SnGeO$_4$ in I$\bar{4}$m2, tetragonal, (100) face, 7.8-Å-thick slab by AM05 (remark: doubtful: it includes the strain energy of another functional's geometry) -> surface energy 0.7 J/m^2
alpha-tantalum metal, (110) face, 9.3-Å-thick slab by optB88-vdW (remark: doubtful: it includes the strain energy of another functional's geometry) -> surface energy 2.5 J/m^2 [experimental value: Ta (Im-3m): mean surface energy = 2.5 J/m² (solid at melting point)]
lead zirconate titanate 50/50 in Amm2, orthorhombic, (010) face, 4.0-Å-thick slab by r2SCAN (remark: doubtful: it includes the strain energy of another functional's geometry) -> surface energy 1.1 J/m^2
H-lanthanum orthoborate, (010) face, 10.3-Å-thick slab by MACE-MPA-0 (machine-learned potential) -> surface energy 1.1 J/m^2
RhRu in C2, monoclinic, (100) face, 9.1-Å-thick slab by r2SCAN (remark: doubtful: it includes the strain energy of another functional's geometry) -> surface energy 2.9 J/m^2
hcp yttrium in P6$_3$/mmc, hexagonal, (0001) face, 16.7-Å-thick slab by WC (remark: doubtful: it includes the strain energy of another functional's geometry) -> surface energy 1.1 J/m^2
MnVN in I4$_1$md, tetragonal, (110) face, 5.6-Å-thick slab by PET-OMat-S (machine-learned potential) -> surface energy 2.0 J/m^2
InGaN2 in P3m1, (11-20) surface, 8.4 Å film by MACE-MPA-0 (machine-learned potential) -> surface energy 1.2 J/m^2